Calculated properties

Compound, Symmetry, System, Functional, Remark, Result
Ba5Bi3, P63/mcm, "La substituting for Ba (14-fold site), 1 in 20", mTASK, -, density of states within about 0.4 eV of the Fermi level 0.282 states/eV per atom
GePd₂, I4/mmm, "Ga at the Ge position (Ga_Ge), 1 of 8 replaced", HISS, -, density of states within about 0.4 eV of the Fermi level 0.335 states/eV per atom
Pt₂SrZn₃, P6/mmm, "neutral O interstitial (Oᵢ), 36-site supercell", DFT (PBEsol), -, density of states within about 0.4 eV of the Fermi level 0.330 states/eV per atom
C₂Hf₂N₅Ti₅, C2/m, "neutral antisite Hf on the Ti sublattice (Hf_Ti) (site 1 of 3), 42-site supercell", r2SCAN meta-GGA, -, density of states within about 0.4 eV of the Fermi level 0.319 states/eV per atom
Ge₂SiY₆Zn₃, C2/m, -, vdW-DF3-opt1, -, density of states within about 0.4 eV of the Fermi level 0.537 states/eV per atom; energy of mixing from Y2ZnSi and Y2ZnGe in the P4/mmm structure 0.096 meV/atom
CNi₃Zn, Pm-3m, "Li at the Zn position (Li_Zn), 1 of 8 replaced", DFT-LDA, -, density of states within about 0.4 eV of the Fermi level 0.618 states/eV per atom
GeSi₃Sr₂Zn₄, P-4m2, "In at the Si position (In_Si) (4-fold site), 1 of 12 replaced", HSE06 hybrid DFT, doubtful, density of states within about 0.4 eV of the Fermi level 0.152 states/eV per atom
C₃CoS₆Ta₆, C2/m, "neutral S-site vacancy (V_S) (site 2 of 2), 32-site supercell", r2SCAN+rVV10, -, density of states within about 0.4 eV of the Fermi level 0.277 states/eV per atom; spin polarisation near the Fermi level -10.80 %; net spin moment of the cell 3.838 μB; largest spin moment on one atom 1.824 μB
NiPd₃Si₄, Pm, -, TASK, -, density of states within about 0.4 eV of the Fermi level 0.262 states/eV per atom
Co₃V, Pm-3m, "Bi at the vanadium position (Bi_V), 1 of 8 replaced", HISS, -, density of states within about 0.4 eV of the Fermi level 0.293 states/eV per atom
Ta3Ru4Al, R-3m, "Mn substituting for Ta (8-fold site), 1 in 12", HISS, -, density of states within about 0.4 eV of the Fermi level 0.281 states/eV per atom; largest spin moment on one atom 4.393 μB
MoPdTi₂, P4/mmm, -, AM05, -, density of states within about 0.4 eV of the Fermi level 0.773 states/eV per atom
NbIrNi4, F-43m, -, rVV10, -, density of states within about 0.4 eV of the Fermi level 1.108 states/eV per atom
C₃HfTi₅, C2/m, "Zr at the Hf position (Zr_Hf), 1 of 4 replaced", r2SCAN meta-GGA, -, density of states within about 0.4 eV of the Fermi level 0.610 states/eV per atom
NbTaV₅, P-1, -, v2-sregTM, -, density of states within about 0.4 eV of the Fermi level 1.517 states/eV per atom
Rh₅W, P-62m, -, SCAN, -, density of states within about 0.4 eV of the Fermi level 0.988 states/eV per atom
Pt7Cu, Fm-3m, "Fe substituting for Pt (next to 12 Pt), 1 in 28", HSE06 hybrid DFT, -, density of states within about 0.4 eV of the Fermi level 0.666 states/eV per atom; spin polarisation near the Fermi level -6.37 %; largest spin moment on one atom 3.789 μB
CuNi₃PdSc, R3m, -, r2SCAN meta-GGA, -, density of states within about 0.4 eV of the Fermi level 1.105 states/eV per atom; energy of mixing from ScPdNi4 and ScPdCu4 in the F-43m structure 3.533 meV/atom
C₂Hf₃N₄Ti₃, P4mm, "Se at the N position (Se_N) (site 3 of 4), 1 of 16 replaced", HSE12s, -, density of states within about 0.4 eV of the Fermi level 0.191 states/eV per atom
Ga₃La₂Pt₄Si, C222, "neutral Pt-site vacancy (V_Pt) (site 3 of 3), 30-site supercell", WC, -, density of states within about 0.4 eV of the Fermi level 0.568 states/eV per atom
Au₃Ca₂SnZn₄, C222, "Pd at the Au position (Pd_Au) (8-fold site), 1 of 9 replaced", r2SCAN+rVV10, -, density of states within about 0.4 eV of the Fermi level 0.382 states/eV per atom
Cu₆NiZn, P4/mmm, "Pt at the Cu position (Pt_Cu) (site 1 of 2), 1 of 24 replaced", r2SCAN+rVV10+SOC, -, density of states within about 0.4 eV of the Fermi level 0.376 states/eV per atom
W2TiMoSi4, Pmm2, "Nb substituting for W (site 3 of 4), 1 in 8", r2SCAN meta-GGA, -, density of states within about 0.4 eV of the Fermi level 0.455 states/eV per atom
Ba₈Pt₃S, R-3m, "Sr at the Ba position (Sr_Ba) (next to 2 Pt and 1 S), doped with 3.12% strontium", r2SCAN+rVV10, -, density of states within about 0.4 eV of the Fermi level 0.710 states/eV per atom